{"compound": "Br2NSbSr4", "space_group": "P21/m, monoclinic", "method": "DFT-r2SCAN", "electron band mass [m₀]": 0.44}
{"compound": "AsIn3PSb", "space_group": "P3m1, trigonal", "method": "PET-OMAD-S+D3(BJ) (machine-learned potential)", "arithmetic mean of the Voigt and Reuss shear moduli [GPa]": 21.69, "Hill-averaged Young's modulus [GPa]": 57.59, "elastic constant C11 [GPa]": 88.84, "elastic constant C12 [GPa]": 39.76, "elastic constant C13 [GPa]": 35.82, "elastic constant C33 [GPa]": 100.4}
{"compound": "CePtSi", "space_group": "P63/mmc, hexagonal", "system": "lattice fixed to that of CeNiSi", "method": "DFT-PBEsol", "elastic constant C33 [GPa]": 181.4, "elastic constant C44 [GPa]": 57.84, "ν (Hill average)": 0.369, "longitudinal acoustic velocity (polycrystalline average) [km s⁻¹]": 4.882, "S-wave velocity of the polycrystalline material [km s⁻¹]": 2.226, "elastic Debye temperature θ_D [K]": 284.9}
{"compound": "t-O2Zr", "system": "+1.5% shear deformation between [100] and [001]", "method": "TASK", "theoretical direct gap E_g,dir [eV]": 5.354, "experiment": "O2Zr (tetragonal, P42/nmc): smallest direct gap = 5.87 eV (film, nanostructure, 5 nm layers in Al2O3 nanolaminate, Al2O3 absorption subtracted, optical transmission and reflection)"}